Crystal, Space group, Functional, Intrinsic Seebeck coefficient at 900 K with DOS scattering [μV/K]
orpiment (As2S3), P21/c, r2SCAN + SOC, 374